DFT results

At the rev-vdW-DF2 level, the band of the O-H stretch of OH bonded to Si and Sn (one mode per cell) at the reacting site before the step Sn-O-H* + HfCl4 → Sn-O-HfCl3* + HCl (earlier: SnCl4 binds at O-H and loses Cl as HCl, then H2O replaces the grafted group's Cl with OH, releasing HCl (three times)) on α-cristobalite SiO2(101) with 4.9 single silanols per nm² (1.6 nm² cell) (remark: such values missed their lab check in r2SCAN+rVV10) shows a harmonic wavenumber of 3591 1/cm.